Calculated properties

According to r²SCAN+rVV10, the band of the wag of CH2 bonded to C and N (mixed with the umbrella of CH3 bonded to C; 3 modes per cell) at the reacting site after the step Hf(NEtMe)4 → Hf(NEtMe)3* + NEtMe* on bare Si(100), with buckled dimers (p(2×2)) (1.2 nm² cell) (remark: the product may have lower forms) has a harmonic wavenumber (intensity-weighted mean) of 1376 cm-1 and a harmonic wavenumber with D in place of H of 1128 cm-1.
According to r²SCAN, a nitrogen–tin defect pair (NO–SnSi) in α-quartz silicon(IV) oxide (charge 0, C1 symmetry, local vibrational mode: the only one, mainly a stretch of Si-N, in a phonon gap) (remark: its lab check passed, but had no case like this) has a harmonic wavenumber of 944 cm-1, a harmonic wavenumber (¹⁵N in place of ¹⁴N at the defect's N) of 922 cm-1 and a harmonic wavenumber (³⁰Si in place of ²⁸Si at a Si 1.72 Å from the defect's N) of 937 cm-1.